Calculated properties

| formula | system | functional | remark | log10 of the uptake rate on Cu(111) over that on SiOCH (150 °C) | log10 of the uptake rate on Cu(111) over that on SiOCH (250 °C) | log10 of the uptake rate on Cu(111) over that on SiOCH (350 °C) |
|---|---|---|---|---|---|---|
| bare Cu(111) versus methylated amorphous SiO<sub>2</sub> (SiOCH model) with 2.8 Si-CH<sub>3</sub> per nm² and 1.4 OH per nm² | initial uptake of SiH3(NSi2H6) with no inhibitor, gas-phase precursor at a pressure of 10 Pa | transition-state theory on optB88-vdW//r2SCAN+rVV10 (no better than guessing on published processes) | r2SCAN+rVV10 missed its lab check on sticking probabilities; first steps on ideal surfaces, not a film's selectivity; one patch of a glass that a learned potential made; the slab may have a lower form; this approach missed its lab check on selectivity; uptake on Cu(111) may be too high | 6.0 | 4.7 | 3.8 |